DFT results

[DFT-r2SCAN] Si vacancy with 3 N in place of 3 C beside it near the interface of SiO2 on the polar faces of 4H-SiC, 3.2 Å into the 4H-SiC from interface 1, the Si face, (0001), of 4H-SiC against SiO2 (remark: one site in one model; shallow levels aren't counted): trap charge state in equilibrium with E_F at E_v of 4H-SiC = 0.00 e, stable charge state at the CBM of 4H-SiC = -1 e